Simulation summary

tetragonal Mg4VO5 [I4/m]; GGA-PBEsol (remark: not the ground state; without LO-TO splitting); highest zone-center phonon: 538 cm-1
monoclinic SrV2O6 [C2/c]; PET-OMat-S (machine-learned potential) (remark: without LO-TO splitting); highest zone-center phonon: 942 cm-1
rhombohedral ZrSn2Se6 [R-3]; rVV10 (remark: doubtful: it relaxed to a cell whose proportions differ from the given one's by over 8%; without LO-TO splitting); highest zone-center phonon: 218 cm-1
orthorhombic Ba2MgAsSb [Cmc21]; PET-MAD-S 1.6 (machine-learned potential) (remark: without LO-TO splitting); highest zone-center phonon: 253 cm-1
trigonal HfNb2VN4 [P3m1]; GGA-PBEsol (remark: without LO-TO splitting); highest zone-center phonon: 673 cm-1
hexagonal NbAuAl [P63/mmc]; GGA-PBEsol (remark: without LO-TO splitting); highest zone-center phonon: 334 cm-1
tetragonal Ti3VCo4 [P4/mmm]; GGA-PBEsol (remark: without LO-TO splitting); highest zone-center phonon: 328 cm-1
tetragonal VW8 [I4/mmm]; GGA-PBEsol (remark: without LO-TO splitting); highest zone-center phonon: 290 cm-1
trigonal Ga3AlPSb3 [P3m1]; GGA-PBEsol (remark: without LO-TO splitting); highest zone-center phonon: 344 cm-1
monoclinic Pd7InSb2As2 [C2/m]; PET-OMAD-S (machine-learned potential) (remark: without LO-TO splitting); highest zone-center phonon: 277 cm-1
PdSbF6 [Fm-3m]; WC (remark: without LO-TO splitting); highest zone-center phonon: 396 cm-1
tetragonal Sc4AsTe3 [I4/mmm]; GGA-PBEsol (remark: without LO-TO splitting); highest zone-center phonon: 261 cm-1
tetragonal BaPdAlSi2 [I-4m2]; PET-OMAD-S (machine-learned potential) (remark: without LO-TO splitting); highest zone-center phonon: 338 cm-1
tetragonal BaCuSi [P4/nmm]; PET-OMAD-S (machine-learned potential) (remark: without LO-TO splitting); highest zone-center phonon: 305 cm-1
hexagonal YVN2 [P63/mmc]; GGA-PBEsol (remark: without LO-TO splitting); highest zone-center phonon: 692 cm-1
monoclinic Zr2CoGa [P21/m]; GGA-PBEsol (remark: without LO-TO splitting); highest zone-center phonon: 236 cm-1